Crystal	System	Method	Shortest O-Ru distance (adsorbate O, surface Ru) [Å]	Intra-adsorbate C–H bond length [Å]	Intra-adsorbate C–O bond length [Å]
CH3O on the (0001) surface of ruthenium precovered with 5.9 CO species per nm²	slab cell with a surface area of 1.02 nm²	rev-vdW-DF2	2.14	1.10	1.45